Calculated properties

HISS predicts that InGaY$_{4}$P$_{6}$ (indium gallium yttrium phosphide) (Cm) has a calculated band gap of 0.67 eV.
HSE06 gives chalcopyrite AgInSe$_{2}$ ((110) biaxial strain, ε = +1.5%) a calculated band gap of 0.95 eV. Experimentally, unstrained AgInSe2 (I-42d) has a band gap of 1.18 eV.
MS-PBEl gives Co$_{2}$WAl intermetallic (P4/mmm) a calculated band gap of 0.00 eV.
HSEsol predicts that Nb$_{5}$Ag intermetallic (Cmmm) (+3% [100] uniaxial strain, lateral dimensions fixed) has a calculated band gap of 0.00 eV.